Calculated properties

formula & system & functional & remark & electron injection barrier shift (positive = EWF increase) [eV] \\
\hline
Al substituting for Zr in a stack of amorphous ZrO$_{2}$ sandwiched between TiN(001) electrodes, with 5.2 nm⁻² of excess O & 2.5 Å from the outermost electrode layer at interface 1, site with 1 N + 6 O nearest neighbours, areal density 8.6×10¹³ cm⁻² & DFT-PBEsol & one site in one model; includes a wider rearrangement of the stack; only its sign was checked against measurements & 0.16 \\
H_O in an amorphous-Ta$_{2}$O$_{5}$ stack between TiN(001) electrodes carrying 5.2×10¹⁴ additional O per cm² & 2.3 Å from the outermost electrode layer at interface 1, site with 1 Ta + 1 Ti nearest neighbours, areal density 8.6×10¹³ cm⁻² & DFT-HSE06 & one site in one model; the defect moves or rebonds away from this site; includes a wider rearrangement of the stack; only its sign was checked against measurements & -0.18 \\